Computed values

Within HSE12s, TaAu (Cmcm) is found to have a vt (polycrystal) of 1.675 km s⁻¹ and a Debye temperature ΘD from the average sound velocity of 217.2 K.